Calculated properties

Crystal  Symmetry  Case  lab value  Method  Remark  Result
strontium lanthanum aluminate (SrLaAlO$_{4}$)  P2$_{1}$2$_{1}$2$_{1}$  -  -  hybrid DFT (HSE06)  -  calculated bandgap energy 5.9 eV
In2 Pd8 Sb1  P4/mmm  (112) face  -  DFT (r2SCAN)  -  surface energy γ 1.3 J/m²
V5C2  C2/c  -  -  DFT (r2SCAN)  -  enthalpy of formation -0.5 eV/atom
Ga2 S4 Sc1  R$\bar{3}$m  -  -  anisotropic Eliashberg theory in r2SCAN  -  Tc within anisotropic Migdal-Eliashberg theory at the r2SCAN level 4.4 K
Cs1 Er1 Te3 Zn1  Cmcm  -  -  HSEsol, of the electrons alone, at long wavelengths  -  linear birefringence 0.394; RI 2.443
Bi3 Ga3 Y10  P$\bar{6}$2m  -  -  DFT (r2SCAN)  -  enthalpy of formation -0.8 eV/atom
antifluorite lithium telluride  -  -  -  HSE06 with spin-orbit coupling  -  E$_{g}$,dir − E$_{g}$ (HSE06+SOC) 0.87 eV; HSE06 band gap reduction due to spin-orbit coupling 0.29 eV
Bi4 La2 O9  C2  -  -  r2SCAN, of the electrons alone, at long wavelengths  -  linear birefringence 0.091; RI 2.345
Ga2BiAs  I-42d  -  -  Boltzmann equation in r2SCAN+rVV10  without scattering by electrons  lattice thermal conductivity anisotropy ratio κ$_{max}$/κ$_{min}$ at 300 K (BTE, r2SCAN) 1.11; smallest principal value of the lattice thermal conductivity tensor at 300 K from the Boltzmann transport equation with r²SCAN 10.29 W m⁻¹ K⁻¹; r²SCAN+rVV10 κ$_{l}$,avg at T = 300 K 11.05 W m⁻¹ K⁻¹
Cu1 K1 S3 Zr1  Cmcm  -  -  DFT (r2SCAN)  -  total magnetic moment per atom 0.0 μ_B/atom
Ca5 O15 Ta4  P$\bar{3}$c1  -  -  Slack's formula on r2SCAN's elastic constants  -  phonon thermal conductivity at T = 300 K (Slack model) 4.7 W m⁻¹ K⁻¹
Al6 Mo1 Zr1  P4/mmm  (112) face  -  DFT (r2SCAN)  -  work function 4.1 eV
As1 H1 S2  Pna2$_{1}$  (430) face  -  DFT-PBEsol  -  surface energy γ 0.1 J/m²
Mo5 Pt1 Ta6  Immm  -  -  DFT (r2SCAN)  -  enthalpy of formation -0.3 eV/atom
WGe2  P6222  -  WGe2 (MoSi2 type, I4/mmm): density = 12.1 g/cm³ (X-ray density, Ge-rich limit of homogeneity range, X-ray powder diffraction)  DFT (r2SCAN)  -  D$_{calc}$ 12.09 g cm⁻³; energy relative to the most stable decomposition products 222 meV atom⁻¹; cohesive energy of the solid 5.02 eV/atom; density of states at the Fermi level 0.21 per eV per atom
R-phase bismuth ferrite  -  -  BiFeO3 (perovskite): saturation moment per atom = 0.01 μB (in a saturating field, 5 K, weak ferromagnetism of canted antiferromagnet, epitaxial film, SQUID magnetometry)  r2SCANh  -  total magnetic moment per atom 0.0 μ_B/atom
K2AsS3  P21/c  -  -  DFT (r2SCAN)  -  enthalpy of formation -0.9 eV/atom
layered α-lithium aluminate  -  (10$\bar{1}$7) face  -  DFT (r2SCAN)  -  surface energy γ 1.2 J/m²
Ca1 N2 Ta1  R$\bar{3}$m  wavelength: 633, thickness: 10  -  PBEsol, for the best-conducting or the mean polarisation  -  energy of the first plasmon for the polarisation of highest conductivity or averaged over polarisations 1.81 eV; photon energy at which the imaginary part of the interband dielectric function reaches 1 (highest-conductivity polarization or polarization average) 0.55 eV
Fe$_{2}$(C$_{2}$O$_{4}$)(HPO$_{4}$)$_{2}$·4H$_{2}$O  P2$_{1}$/c  -  -  r2SCAN+U  -  D$_{calc}$ 2.48 g cm⁻³; energy relative to the most stable decomposition products 22 meV atom⁻¹
La2CdSi2  P4/mbm  -  -  DFT (r2SCAN)  -  electrical resistivity due to phonon scattering at 300 K in the direction of highest conductivity, calculated with r²SCAN 69.63 μΩ cm
Cs1 O3 Pd2  R$\bar{3}$m  -  -  hybrid DFT (HSE06)  -  calculated smallest valence-to-conduction band separation at the same k-point 2.20 eV; calculated E$_{g}$ (with SOC) 1.81 eV
HgZrS2  P-3m1  temperature: 300  -  Boltzmann equation in r2SCAN+rVV10  -  mode-averaged phonon linewidth normalized by frequency at 300 K in r2SCAN with van der Waals corrections 26.2 %
Ag2 In2 S5 Zn1  C222$_{1}$  -  -  DFT (r2SCAN)  -  enthalpy of formation -0.6 eV/atom